Computed values

DFT-PBEsol run on wolframite-type ScTaO4 in P2/c finished: median energy of optical excitations = 7.295 eV